When a N substitutional on O (N_O) (next to 1 Cu) in CuO4Sr2 (space group I4/mmm, tetragonal) (site fraction 1/20) is calculated with PW91, the density of states N(E) averaged over approximately E_F ± 0.4 eV is 0.487 states/eV per atom.
We ran DFT (PBE) on a neutral Se-on-Ta antisite in TaMoS2Se2 (space group P-6m2) (24-atom cell) (remark: doubtful) and found that its density of states N(E) averaged over approximately E_F ± 0.4 eV is 0.232 states/eV per atom.
When Si substituting for Sb (5-fold site) in SrCu2Sb2 (space group Cmme) (1 in 12) is calculated with DFT (PBEsol), the density of states N(E) averaged over approximately E_F ± 0.4 eV is 0.295 states/eV per atom.
We ran r2SCAN meta-GGA on a P substitutional on Si (P_Si) (site 5 of 6) in C7NbSi6 (space group R3m, rhombohedral) (x_P = 4.17%) and found that its density of states N(E) averaged over approximately E_F ± 0.4 eV is 0.150 states/eV per atom.
When MoSi3V4 (space group I4/mcm, tetragonal) is calculated with vdW-DF2, the density of states N(E) averaged over approximately E_F ± 0.4 eV is 0.817 states/eV per atom.
When LaNi2P2 (space group I4/mmm, tetragonal) is calculated with rSCAN, the density of states N(E) averaged over approximately E_F ± 0.4 eV is 0.428 states/eV per atom.
When Sn2Si3C2Ge3 (space group Cm) is calculated with DFT-LDA, the density of states N(E) averaged over approximately E_F ± 0.4 eV is 0.188 states/eV per atom.
When a Pt substitutional on Rh (Pt_Rh) in Al4RhRu3 (space group Im-3m, cubic) (site fraction 1/4) is calculated with DFT (PBEsol), the density of states N(E) averaged over approximately E_F ± 0.4 eV is 0.632 states/eV per atom.
When neutral Hf on the Ti site (Hf_Ti) (site 3 of 4) in Hf3Si8TaTi4 (space group Pm, monoclinic) (calculated in a cell of 32 atoms) is calculated with LAK, the density of states N(E) averaged over approximately E_F ± 0.4 eV is 0.346 states/eV per atom.
We ran r2SCAN meta-GGA on Mg substituting for Co (6-fold site) in Co3S4 (space group I41/amd) (1 in 12) (remark: doubtful) and found that its density of states N(E) averaged over approximately E_F ± 0.4 eV is 0.661 states/eV per atom.
When CSi7 (space group P-43m, cubic) is calculated with GFN1-xTB (tight binding), the density of states N(E) averaged over approximately E_F ± 0.4 eV is 0.211 states/eV per atom.
We ran PW91 on CGeSn2 (space group P-4m2, tetragonal) and found that its density of states N(E) averaged over approximately E_F ± 0.4 eV is 0.217 states/eV per atom and its mixing energy relative to SnGe and SnC in the F-43m structure is 239.2 meV/atom.